{"compound": "a 3-atom Ir cluster on TiN(111), with a full layer of NH in the places of the next N", "system": "lowest heaped or upright form", "method": "r2SCAN+rVV10", "remark": "an idealized termination", "shortest intracluster Ir–Ir distance [angstrom]": 2.33, "minimum distance to surface N atoms [angstrom]": 2.03, "net Bader charge of the cluster [e]": 0.11, "net spin magnetisation of the cluster by Hirshfeld partitioning [μB]": 2.7, "binding energy of the cluster to the surface, relative to the free cluster in the same frozen geometry (positive if bound) [eV]": 3.91}
{"compound": "Ir3 adsorbed on NH2-terminated α-cristobalite SiO2(101) with 4.9 groups per nm²", "system": "lowest-energy structure lying parallel to the surface", "method": "r2SCAN+rVV10", "remark": "may include a change of the surface itself; the surface is metastable, as it has a lower form", "shortest intracluster Ir–Ir distance [angstrom]": 2.40, "minimum distance to surface N atoms [angstrom]": 2.06, "net Bader charge of the cluster [e]": -0.38, "net spin magnetisation of the cluster by Hirshfeld partitioning [μB]": 3.0, "binding energy of the cluster to the surface, relative to the free cluster in the same frozen geometry (positive if bound) [eV]": 3.83}